crystal & symmetry & system & theory & remark & result \\
\hline
Ga vacancy near the Al$_{2}$SiO$_{5}$/GaN(0001) interface & - & 6.1 Å deep into the GaN at interface 1 (Ga-face (0001) GaN vs Al$_{2}$SiO$_{5}$), site with 4 N neighbours, Fermi energy at the GaN VBM, α-Ga as the Ga reservoir & r2SCAN meta-GGA & one site in one model; the defect moves or rebonds away from this site; not checked against measurements & E^f (q = +2) 7.41 eV \\
F$_{2}$Sr & Fm$\bar{3}$m & CaF2-type, under uniaxial tensile stress along [110] & r2SCAN meta-GGA & - & elastic strain energy per atom under a tensile strain of 1% 0.4 meV/atom; elastic strain energy per atom under a tensile strain of 2.5% 2.7 meV/atom; elastic strain energy per atom under a tensile strain of 5% 10.6 meV/atom; elastic strain energy per atom under a tensile strain of 7.5% 23.1 meV/atom; elastic strain energy per atom under a tensile strain of 10% 39.6 meV/atom; elastic strain energy per atom under a tensile strain of 12.5% 59.4 meV/atom \\
B_Si–H complex near the Si(001)/Si$_{4}$O$_{5}$N$_{2}$ interface & - & Si side of interface 1, d = 7.7 Å & HSE06 hybrid DFT & one site in one model & spin-only total magnetic moment of the supercell, charge state 0 0.00 μB \\
gaseous SnEt3 & - & name: triethyltin & G0W0@ωB97X-D3(BJ)//ωB97X-D3(BJ) & not checked against measurements & binding energy of occupied level 13 counted down from the HOMO, degenerate levels counted once 19.9 eV; binding energy of occupied level 14 counted down from the HOMO, degenerate levels counted once 20.2 eV; binding energy of occupied level 15 counted down from the HOMO, degenerate levels counted once 23.8 eV \\